Simulation summary

Q: What does r²SCAN+rVV10 give for wurtzite AlN with Ca on 8.33% of the cation sites and Hf on 8.33% of the cation sites ((0001) film at +3% biaxial strain, one quasi-random Al40Ca4Hf4N48 cell)?
A: The effective coordination number of Al is 3.9, the mean bond length of Al is 1.925 Å, the effective coordination number of Ca is 4.2, the mean bond length of Ca is 2.290 Å, the effective coordination number of Hf is 4.2 and the mean bond length of Hf is 2.078 Å.

Task: estimate the r²SCAN+rVV10 result for layered hexagonal AlN with buckling suppressed by constraint (clamped to the wurtzite phase's (0001) plane at -3% biaxial strain).
Answer: effective coordination number of Al 3.1, mean bond length of Al 1.744 Å, effective coordination number of N 3.1 and mean bond length of N 1.744 Å

Q: What does r²SCAN+rVV10 give for zinc blende AlN with Mg on 8.33% of the cation sites and Ta on 4.17% of the cation sites (stress-free, one quasi-random Al42Mg4Ta2N48 cell)?
A: The effective coordination number of Al is 3.9, the mean bond length of Al is 1.893 Å, the effective coordination number of Ta is 4.0, the mean bond length of Ta is 1.939 Å, the effective coordination number of Mg is 3.9 and the mean bond length of Mg is 2.039 Å.

Q: What does r²SCAN+rVV10 give for charge-compensated Al-doped tetragonal Hf0.5Zr0.5O2 (P42/nmc) with Al on 6.25% of cation sites and vacancies on 1.56% of O sites (clamped to the polar phase's (001) plane at +1% biaxial strain, in its own lowest orientation, one quasi-random Hf15Zr15Al2O63 cell) (remark: the tetragonal cell is distorted, and is tetragonal only on average)?
A: The effective coordination number of Al is 4.0, the mean bond length of Al is 1.815 Å, the effective coordination number of Hf is 6.1, the mean bond length of Hf is 2.107 Å, the effective coordination number of Zr is 6.5 and the mean bond length of Zr is 2.146 Å.